DFT results

Compound	Space group	System	Functional	Remark	Result
vacancy of Ba paired with a vacancy of O at the 180° domain wall on (100) in tetragonal BaTiO3	-	a and b held at SrTiO3 values, defect charge 0, coordinates (0, 0, 0) and (-0.5, -0.5, 0) referred to the paraelectric parent cell, one complex in 65 Å² of wall, propagation under a planar-wall constraint	PBEsol on r2SCAN+rVV10 geometries	not checked against measurements; the defect partly reverses its neighbours	domain-wall step barrier through the defect, easier direction 0.181 eV; migration barrier for the domain-wall step through the defect, harder direction 0.193 eV; overall energy barrier for the domain wall to pass the defect, easier direction 0.363 eV; largest overall uphill energy for the domain wall to get past the defect, harder of the two directions 0.393 eV
zinc-blende silicon carbide	-	palladium atom occupying a carbon lattice site (Pd_C), q = +2	HSE06 (partly with r2SCAN force constants) + T-matrix	not checked against measurements; the defect's scattering is probably a little low; a weak resonance can come from the cell's size; from a small supercell, whose images affect the defect strongly	ν_res for phonon scattering 2.2 THz
second transition state in the aqueous oxidation of the Si-H bond of Si(OH)-H on an edge of a ten-atom cage cut from silicon and capped with H, as on a (100) face (a cluster model of silicon) by H2O2	-	3 further explicit waters, etchant at 1 mol/L, multistep oxidation; at this point: H-O forms, Si-H breaks, O-O breaks and H transfer	B3LYP-D4/C-PCM	-	Si–H(leaving group) distance 1.603 Å; magnitude of the unstable-mode frequency 564 1/cm
pristine NiSi(010) in the Pnma setting with b as the smallest lattice parameter	-	surface Ni atom (bonded to 4 Si, and to C of the adsorbate; 0.2 Å above the adsorbate-free surface's top heavy atom) beside reacted Cr(CO)6 (split into C5CrO5 (on Ni and Si) and CO (on Ni)), coverage 0.89 × 10¹⁴ cm⁻²	r2SCAN+rVV10	the thin slab distorts; the surface is metastable, as it has a lower form; other products may be lower	min. Ni-Si bond distance 2.27 Å; Ni-Si bond length (max) 2.38 Å; surface–adsorbate Ni–C bond length 1.79 Å
Mo	Im-3m	free-standing 1.1 nm thick (100) film, 7 atomic layers, 300 K, current along [001]	RPBE on rescaled r2SCAN geometries	not checked against measurements; functionals differ widely on its moments	ballistic conductance per unit width for a Fermi level shift of -0.2 eV 10.5 G₀/nm; ballistic conductance per unit width for a Fermi level shift of -0.1 eV 13.0 G₀/nm; ballistic conductance per unit width for a Fermi level shift of +0.1 eV 14.5 G₀/nm; ballistic conductance per unit width for a Fermi level shift of +0.2 eV 14.3 G₀/nm
B2 YIn	No. 221	-	PBEsol + Boltzmann transport with electron-phonon scattering	the same calculation in r2SCAN missed its lab check	resistivity due to electron-phonon scattering at 295 K 27.8 μΩ cm; electron mean free path λ at 295 K, from the ρλ product and the phonon-limited resistivity 8.40 nm
amorphous-phase SiO2	-	one HF molecule, at rest in the lowest-energy site of one cell, centered 2.49 Å from the nearest atom of the pristine glass, shortest contact H–O 1.60 Å	r2SCAN+rVV10	a learned potential made the glass	net charge of the molecule from Bader analysis -0.04 e; guest molecule bond length 0.958 Å; maximum displacement magnitude among the glass matrix atoms 0.12 Å; strain energy stored in the glass 0.10 eV
2H-molybdenum disulfide	-	ruthenium atom occupying a molybdenum lattice site (Ru_Mo)	DD-RSH-CAM	-	PL band width W(300 K) for electron capture by the +1 state 0.24 eV
2×1-reconstructed Si(100) slab with both atoms of every dimer singly H-terminated	-	C atom (in C4H10Al; bonded to 2 H, C and Al; one of 2 alike) of the adsorbed product of the step Si-H* + AlEt3 → Si-AlEt2* + C2H6, coverage 0.85 × 10¹⁴ cm⁻²	r2SCAN ΔSCF on r2SCAN+rVV10 geometries	not checked against measurements; the product may have lower forms	carbon 1s core-electron binding energy shift (ΔCEBE) from C bonded to 2 H, C and Al in an isolated Al(C₂H₅)₃ molecule -1.05 eV; initial-state part of the C 1s shift (relative to C bonded to 2 H, C and Al in gaseous AlEt3) 0.52 eV; final-state (screening) part of the C 1s shift (relative to C bonded to 2 H, C and Al in gaseous AlEt3) -1.57 eV
HexSH adsorbed on hydroxylated α-Al2O3(0001), with 15.3 bridging OH per nm²	-	coverage 0.73 per nm², intact	r2SCAN+rVV10	not checked against measurements	E_slab+ads − E_slab − E_ads,free -0.82 eV
aqueous cleavage of the Si-O bond of SiF3-OAs(OH)2 (a cluster model of arsenic-doped oxide) by HF with H3O⁺	-	microsolvated by 3 additional H2O, c(preassociated etchant) = 1 mol/L, associative path	ωB97M-V/C-PCM//B3LYP-D4	this method missed its lab check	free energy of activation ΔG_act (25 °C, max. rise from reactants or any prior minimum) 42.5 kJ mol⁻¹; log₁₀(k_TST/s⁻¹) per bond (25 °C, [preassociated etchant] = 1 M) 5.3
gaseous Ir(dmae)2	-	name: bis(2-dimethylaminoethoxo)iridium	binary-encounter-Bethe (BEB) theory on Hartree-Fock orbitals with an ωB97M-V threshold	not checked against measurements; its ionization threshold is unsure; Hartree-Fock's electronic state may differ from DFT's	peak electron-impact total ionization cross section (TICS) 34.8 Å²; electron impact energy at maximum σ_ion 79 eV
RuAl	Pm-3m	interstitial P, under 1 bar each of PH3 and H2, if no compound forms	PBEsol on rescaled r2SCAN geometries	not checked against measurements	log10 of the phosphorus solubility (atoms per host atom) at 100 °C -35.3; log10 of the phosphorus solubility (atoms per host atom) at 400 °C -19.4; log10 of the phosphorus solubility (atoms per host atom) at 800 °C -11.9
Ge (germanium)	-	substitutional gold (Au_Ge), defect charge -1, concentration 1e20 cm⁻³, carrier-phonon scattering not included	HSE06 (partly with r2SCAN force constants) + T-matrix and Boltzmann transport	the same calculation in r2SCAN missed its lab check on dopants that give free carriers; rough, as its electronic state depends on the k-points; the force constants are rough	average phonon-defect relaxation rate 1/τ at 0.5 THz, force-constant change only 0.46 ns⁻¹; average phonon-defect relaxation rate 1/τ at 1 THz, force-constant change only 18 ns⁻¹; average phonon-defect relaxation rate 1/τ at 1.5 THz, force-constant change only 180 ns⁻¹; average phonon-defect relaxation rate 1/τ at 2 THz, force-constant change only 120 ns⁻¹; average phonon-defect relaxation rate 1/τ at 3 THz, force-constant change only 71 ns⁻¹; average phonon-defect relaxation rate 1/τ at 4 THz, force-constant change only 21 ns⁻¹
suspended 6-cation-layer-thick TiO2 membrane cut parallel to the (001) plane of anatase (I41/amd)	-	(2×2) surface cell, 3 × (O → NH) substitution per face per 57 Å²	LDA on r2SCAN+rVV10 geometries	not checked against measurements	surface formation energy (mean of both faces, relative to the crystal and free NH3 and H2O at 0 K) 1.9 J m⁻²; reaction energy relative to the bare film per O replaced by NH, with NH3 consumed and H2O released (negative if favorable) 0.716 eV
pristine (-111) facet of monoclinic-phase HfO2	-	ordered monolayer of the carboxylic acid C12H24O2 (R-COOH → RCOO* + H*, R = undecyl, H* on a surface anion), Γ = 2.29 molecules nm⁻², 1/cell	optB88-vdW on rev-vdW-DF2 geometries	not checked against measurements	grafting energy per molecule from the vapour onto the ungrafted surface (favourable when negative) -3.74 eV
beta-gallium oxide	-	lithium–nitrogen defect pair (Li_Ga–N_O), minimum-energy configuration at every charge state	HSE06 hybrid DFT	not checked against measurements	trace of the relaxation volume tensor for q = +1, EF at the VBM 6.4 Å³; defect relaxation volume in charge state +1 at EF = E_CBM 13.8 Å³
a-In–Ga–Zn–O with cation ratio In:Ga:Zn = 1:2:1	-	Zn atom (bonded to 4 O; 3.56 Å from the defect) at interstitial H (charge -1; as H on metal; nearest metals In at 1.8 Å, Ga at 2.2 Å, Ga at 2.7 Å, Zn at 3.1 Å and In at 3.1 Å)	r2SCAN meta-GGA	such values missed their lab check; a learned potential made the glass; usually not the lowest form at this charge	zinc-67 quadrupolar coupling C_Q -14.3 MHz; EFG asymmetry parameter η 0.12
a-InZnO (In:Zn = 1:1)	-	O atom (bonded to 3 In and 1 Zn at 1.98 to 2.18 Å), defect-free, melt-quenched sample 1	HSE06 on r2SCAN geometries	such values missed their lab check; a learned potential made the glass	C_Q (e²qQ/h) of ¹⁷O 1.99 MHz
intermediate in the gas-phase ligand-exchange reaction MoO2Br2 + AlCl3 → MoO2BrCl + AlBrCl2	-	S = 0, new bonds formed and old bonds not yet broken	r2SCAN-D4//ωB97X-D3(BJ)	not checked against measurements	H − H(separated reactants) at 298 K -40.5 kJ mol⁻¹
lutetium-doped tetragonal Hf0.5Zr0.5O2 (space group P42/nmc) with Lu on 6.25% of its cation sites and compensating vacancies on 1.56% of its O sites	-	-2% biaxial strain relative to the polar phase's (111) plane, lowest-energy orientation for this phase, one Hf15Zr15Lu2O63 SQS cell	DFT-LDA	not checked against measurements	shortest cell edge in the pseudocubic setting 5.012 Å; intermediate pseudocubic lattice parameter 5.018 Å; length of the longest pseudocubic cell edge 5.103 Å
H-terminated Si0.5Ge0.5(100)-(2×1) with one H per dimer atom	-	etch step (*Si)2Ge(OH)2 + H2O(g) → (*Si)Ge(OH)3 + *SiH (H2O breaking the Ge-Si back bond; once the site has reacted with 1 H2O), 1.22 nm² slab cell, reaction at the Ge with starting bonds of 1.79 and 1.80 Å to O and 2.40 and 2.41 Å to Si, of which the 2.41 Å one is cleaved	HSE06-D3(BJ)//r2SCAN+rVV10 with a ωB97M-V cluster correction	not checked against measurements; one random arrangement of the alloy	binding energy of the reactant to the surface (negative if bound) -0.46 eV; energy of the product state with respect to the non-interacting reactants -0.08 eV
gaseous tris(dimethylamido)(methyl)tin (SnMe(NMe2)3)	-	Sn atom (bonded to 3 N and C), in the isolated-molecule limit	r2SCAN ΔSCF on r2SCAN+rVV10 geometries	-	core-level Sn 3d5/2 binding-energy shift (relative to Sn bonded to 4 C in gaseous SnMe4) 0.20 eV; initial-state part of the Sn 3d5/2 shift (relative to Sn bonded to 4 C in gaseous SnMe4) 0.37 eV; final-state (screening) part of the Sn 3d5/2 shift (relative to Sn bonded to 4 C in gaseous SnMe4) -0.17 eV
cyclo[SiSiSi] adsorbed on Ru(10-15)	-	-	rev-vdW-DF2	an adsorbate's atoms are at most weakly bonded to each other	net adsorbate charge (Bader partitioning of the electron density) 0.84 e; work function change upon adsorption at one adsorbate per 1.35 nm² 0.11 eV; top harmonic vibrational frequency of the adsorbed species 286 1/cm
first intermediate in the aqueous cleavage of the Ge-O bond of Ge(OH)3-OSiH3 (a cluster model of SiGe's oxide) by water	-	3 further explicit waters, in pure water, associative path; at this point: adduct	B3LYP-D4/C-PCM	-	Ge–O(leaving group) distance 1.833 Å
the gas-phase reaction Mo(PhEt)(CO)3 → Mo(PhEt)(CO)2 + CO	-	PhEt: ethylbenzene	a collision-limit estimate on ωB97M(2)//PBE0-D3(BJ)	not checked against measurements	common logarithm of an upper bound on the high-pressure-limit rate constant in s⁻¹ at 200 °C -5.8; common logarithm of an upper bound on the high-pressure-limit rate constant in s⁻¹ at 300 °C -1.6; common logarithm of an upper bound on the high-pressure-limit rate constant in s⁻¹ at 400 °C 1.3
clean tungsten (110) surface	-	reaction [C4H10O3P]H* + Hf(NEtMe)4 → [C4H10O3P]Hf(NEtMe)3* + HNEtMe (Hf(NEtMe)4 = tetrakis(ethylmethylamido)hafnium) at a full inhibitor layer of butylphosphonic acid (bound by BuPO3H2 → PC4H10O3* + ½ H2; 5.4 per nm²), less one molecule per cell,, surface cell area 1.48 nm²	rev-vdW-DF2//r2SCAN+rVV10	not checked against measurements; a higher saddle may lie on the way; an unconfirmed saddle; the reference layer relaxed to a lower form	apparent activation energy relative to the separated reactants 0.54 eV; activation barrier from the adsorbed state 1.15 eV
coherently strained AlAs on GaAs(001)	-	interface no. 1	TASK	not checked against measurements	conduction band offset (CBM of AlAs less that of GaAs) 0.19 eV
freestanding (110)-oriented monoclinic Hf0.5Zr0.5O2 (P21/c) thin film with a thickness of 8 cation layers	-	alternating planes of hafnium and zirconium, uptake of 5 H2O per 38 Å² cell on each face	r2SCAN+rVV10	not checked against measurements; some molecules are loosely bound and turn easily; sensitive to the arrangement of H	interlayer relaxation between cation layers 1 and 2 relative to the bulk (numbered from the surface with the higher vacuum level) 2.0 %; interlayer relaxation between cation layers 2 and 3 relative to the bulk (numbered from the surface with the higher vacuum level) -1.2 %; interlayer relaxation between cation layers 3 and 4 relative to the bulk (numbered from the surface with the higher vacuum level) 1.6 %; interlayer relaxation between cation layers 4 and 5 relative to the bulk (numbered from the surface with the higher vacuum level) -0.7 %; interlayer relaxation between cation layers 5 and 6 relative to the bulk (numbered from the surface with the higher vacuum level) 1.6 %; interlayer relaxation between cation layers 6 and 7 relative to the bulk (numbered from the surface with the higher vacuum level) -1.6 %
ScRuSi	No. 62	DFT-r2SCAN optimised structure, b0 < a0 < c0	r2SCAN+SOC + Boltzmann transport with a constant mean free path	not checked against measurements	three-axis-averaged transverse orbital Δρ/ρ(0) at Bℓ = 100 T nm (ℓ the mean free path) 1.7 %; three-axis-averaged transverse orbital Δρ/ρ(0) at Bℓ = 1000 T nm (ℓ the mean free path) 48 %; longitudinal orbital MR ratio [ρ(B) − ρ(0)]/ρ(0) at Bℓ = 100 T nm, three-axis mean 0.64 %; longitudinal orbital MR ratio [ρ(B) − ρ(0)]/ρ(0) at Bℓ = 1000 T nm, three-axis mean 16 %
low-density a-InGaZnO4 (ρ = 5.53 g/cm³)	-	Zn atom (bonded to 4 O; 3.85 Å from the defect) at an O vacancy (charge +2; the missing O was bonded to 2 In and 1 Ga; nearest metals In at 2.1 Å, In at 2.5 Å, Ga at 2.6 Å, Ga at 3.2 Å and Zn at 3.6 Å)	r2SCAN meta-GGA	such values missed their lab check; a learned potential made the glass; includes a lasting rearrangement of the glass	zinc-67 quadrupolar coupling C_Q 22.4 MHz; EFG asymmetry parameter η 0.15
AlAs (aluminum arsenide)	-	interstitial hydrogen atom (H_i), defect charge -1, concentration 1e20 cm⁻³, carrier-phonon scattering not included	PBEsol (partly with r2SCAN force constants) + T-matrix and Boltzmann transport	the same calculation in r2SCAN missed its lab check on dopants that give free carriers; the defect's scattering is probably a little low	200 K lattice thermal conductivity 44.7 W/(m K); 400 K lattice thermal conductivity 25.4 W/(m K); 600 K lattice thermal conductivity 17.8 W/(m K)